a mean-field microkinetic model on rev-vdW-DF2 (worse than guessing on published processes) gives thermal ALD of Ir on Ir(111) from Ir(C2H4)2(acac), then O2, then H2 (doses: 10 Pa for 2 s then 100 Pa for 10 s then 100 Pa for 10 s, with 5 s purges, acac: acetylacetonate) (remark: this model missed its lab check; the model has no sink for the precursor's carbon, so any that stays limits growth; no growth of Ir; that may be false, as this functional puts deposition too far uphill; not yet steady) a net Ir growth per cycle (100 °C) of 0.088 atoms/nm².

a mean-field microkinetic model on r²SCAN+rVV10//rev-vdW-DF2 (worse than guessing on published processes) gives the CpIr(CO)2–purge–SiH$_{3}$CH$_{3}$–purge sequence for thermal ALD of IrSi on the Si-terminated IrSi(011) substrate (lattice constants b < a < c) (doses: 10 Pa for 2 s then 100 Pa for 10 s, with 5 s purges) (remark: this model missed its lab check; growth from the precursor alone may be false; the precursor already loosens a ligand as it lands; the model has no sink for the precursor's carbon, so any that stays limits growth; self-limited growth, off the film's composition, with solid C favoured) a net Ir growth per cycle (400 °C) of 2.1 atoms/nm² and a net Si growth per cycle (400 °C) of 3.5 atoms/nm².